First-principles data

At the r2SCAN level, MnFe$_6$Ge$_2$ in P-3m1, #164 shows a formation energy of -0.02 eV per atom.

According to HSE06, Be$_3$AlPSe$_3$ in R3m, #160 has a calculated band gap of 2.68 eV.